Calculations on KLi2CuMo2O8 [P-3] with DFT-r2SCAN yield a density ρ of 4.02 g/cm³, an energy above the convex hull of competing phases of 52 meV/atom and a cohesive energy of the solid of 5.04 eV/atom. Measurements on Al2BaO4 (P63) find a formation enthalpy of -557.88 kcal/mol (298 K). Calculations on high-temperature hexagonal Al2BaO4 with DFT-r2SCAN yield a ΔH_f of -3.34 eV/atom.